crystal, system, theory, remark, quadrupole coupling C_Q of ¹⁷O [MHz], field-gradient asymmetry η
amorphous InGaZnO4 of low density (5.53 g/cm³), "O atom (bonded to 2 In and 1 Ga at 1.83 to 2.23 Å), defect-free, quenched sample 5", r2SCAN, such values missed their lab check; a learned potential made the glass, 5.70, 0.64